Simulation summary

- VWMo2Si8 (Cmm2), (010) surface, 7.8 Å film: MGGAC near-Fermi-level density of states (DOS, window half-width ≈ 0.2 eV) 0.480 states/eV per atom
- Ti₃VC₃(001) surface (#63), 10.8 Å film: HSE06 (remark: doubtful: it includes the strain energy of another functional's geometry) surface energy 1.84 J m-2
- rhombohedral BaTiO3 (R3m), Si substituting for Ti, 11.1% Si: HSE06 a-axis length 5.711 Å, unit cell dimension c 7.021 Å, average distance from the dopant site to its 6 nearest neighbors 2.034 Å, atomic volume change ΔΩ/Ω0 1.519 %
- ordered Sn₀.₅Ge₂.₅C (#1): HSE06 (remark: doubtful: the average over energy may be far from the value at the Fermi level itself, and can even change the other way) near-Fermi-level density of states (DOS, window half-width ≈ 0.4 eV) 0.018 states/eV per atom
- Zr₂TiMo₃N₆ (#149), neutral Ti_Mo defect (site 1 of 3), 36-atom cell: r2SCAN+D3(BJ) near-Fermi-level density of states (DOS, window half-width ≈ 0.4 eV) 0.322 states/eV per atom
- Zr₂Ti₃VC₆ (#123), Ta_Ti defect (site 2 of 2), 1 in 12: mBEEF near-Fermi-level density of states (DOS, window half-width ≈ 0.4 eV) 0.268 states/eV per atom
- Sr2PrSbO6 (P21/c), neutral Pr vacancy, 40-atom cell: r2SCAN total magnetic moment per cell 3 Bohr magnetons, largest local magnetic moment (spin contribution) 1.150 Bohr magnetons
- Ti₃Al₇(110) surface (#12), 3.7 Å film: LDA work function Φ 4.27 eV
- LaIn2S4 (Cmmm): r2SCAN average distance between La and its 6 nearest neighbours 2.852 Å
- YScSe2 (Cm): AM05 atomic volume 21.5 Å^3/atom
- Ru₂Rh₃Pt₄(100) surface (#12), 10.9 Å film: PBEsol work function Φ 5.18 eV
- HfZrNi₁₂Sb₂ (#139): SevenNet-l3i5 (machine-learned potential) transverse elastic wave velocity in the polycrystal 2.500 km/s, θD from elastic constants 357.0 K
- B19 VPt (Pmma), (001) surface, 4.7 Å film: r2SCAN+SOC (remark: doubtful: it includes the strain energy of another functional's geometry) surface energy 2.08 J m-2
- ScAgGa (#157), neutral Sc_Ga defect, 27-atom cell, from the pure elements: r2SCAN E_f 0.39 eV
- PdPtGe(10-10) surface (#186), 3.5 Å film: r2SCAN surface energy 1.50 J m-2
- InAu₃Sn (#59): PET-MAD-S 1.6 (machine-learned potential) atomic volume 21.3 Å^3/atom
- Sc₄HfAl₂ (#166): PET-OMat-S (machine-learned potential) formation energy from the elements -0.21 eV/atom
- HfZr₄Ag (#123): PET-OMat-S (machine-learned potential) Hill shear modulus 37.44 GPa, modulus of elasticity (Hill average) 98.94 GPa, elastic constant C11 141.2 GPa, elastic constant C12 47.51 GPa, elastic constant C13 83.67 GPa, elastic constant C33 121.3 GPa
- LaY₄Al₂(10-11) surface (#166), 4.5 Å film: PBEsol work function Φ 3.19 eV
- RbLaSiC₄N₈ (#82), neutral V_N defect (3-fold site), 30-atom cell: HSE06 calculated widest DOS gap near the Fermi level EF 3.106 eV, calculated ε(lowest unoccupied) − ε(highest occupied) 1.641 eV, total magnetic moment per cell 1 Bohr magnetons, largest local magnetic moment (spin contribution) 0.203 Bohr magnetons
- Ba₅LaO₆ (#12), neutral V_Ba defect (site 3 of 3), 36-atom cell, from the pure elements: MACE-MPA-0 (machine-learned potential) E_f 1.02 eV
- MgZn3STe3 (Pm): TPSSh calculated energy gap 1.38 eV
- Cu₆InO₈Cl (#225), neutral Hᵢ defect, 32-atom cell, from the pure elements: MACE-MPA-0 (machine-learned potential) E_f -0.41 eV
- GaAl₂As₃(11-20) surface (#156), 6.0 Å film: HSE06@PBE ionization potential (IP) 5.68 eV